First-principles data

formula & symmetry & system & functional & remark & result \\
\hline
ZnGa1.5Rh0.5O4 & Fd-3m & random alloy & DFT (r2SCAN) & - & heat of formation -1.80 eV/atom \\
CaTa2O21P6 & C2/m, no. 12 & O monovacancy (VO), site 4i at 0.28 0 0.46 & r2SCAN with HSE06 band edges & further charges may be stable & unpaired-spin count for q = +2 0.00; unpaired-spin count for q = +1 1 \\